crystal & space group & method & result \\
\hline
Ag4SiO4 & P42/n & r2SCAN+rVV10 & computed band-gap energy 0.92 eV \\
Ga4 O9 Sr3 & #2 & HSE06 & V/N 15.2 Å3/atom \\
(011)-oriented Ag8 F28 Sc4 V1 Zn3 surface & #2 & r2SCAN & E$_{surf}$ 0.44 J m-2 \\
MgPuO4 & Cmmm & r2SCAN & V/N 12.3 Å3/atom \\